When tetragonal Al4NPAs2 (P-4m2, no. 115) (in the unit cell of Ga4NPAs2) is calculated with PBE0-1/3, the calculated smallest direct gap is 2.521 eV.
We ran r2SCAN on elpasolite CLYB and found that its calculated smallest direct gap is 4.586 eV. As measured, it has a band gap of 5.7 eV.
We ran HSEsol on half-Heusler ScAuSn (F-43m, no. 216) (-3% [001] uniaxial strain) (remark: doubtful: the gap is so narrow that the bands may be crossed or inverted) and found that its calculated smallest direct gap is 1.598 eV.
When AgAl2O3Cl (Cm) is calculated with HSE12, the calculated smallest direct gap is 3.817 eV.
When Mg3HgO4 (P-6m2) is calculated with HSE06, the calculated smallest direct gap is 1.111 eV.
When monoclinic GaAlInB2N5 (Cm, no. 8) (under biaxial strain of -2.4% in the (001) plane, other dimensions fixed) is calculated with DD-r²SCANH, the calculated smallest direct gap is 3.931 eV.
We ran LDA on hexagonal KCaScF6 (potassium calcium scandium fluoride) (P-6, no. 174) and found that its calculated smallest direct gap is 6.118 eV.
We ran BEEF-vdW on β-krypton difluoride (at p = 1.5 GPa) and found that its calculated smallest direct gap is 2.810 eV.
We ran MS2 on rhombohedral Sn3Ge2SiN8 (R3m, no. 160) (at p = 1.5 GPa) and found that its calculated smallest direct gap is 1.002 eV.
When K2CdSnS4 (I-42m) is calculated with HSE06, the calculated smallest direct gap is 3.234 eV.
We ran DD-RSH-CAM on orthorhombic BAlAs2 (Pmm2, no. 25) ((001) in-plane biaxial strain of +3%) and found that its calculated smallest direct gap is 0.841 eV.
When zinc blende cadmium telluride (F-43m, no. 216) (+1.5% [110] uniaxial strain) is calculated with HSE06, the calculated smallest direct gap is 1.462 eV. In experiments on unstrained CdTe (F-43m), the band gap is 1.44 eV (298 K).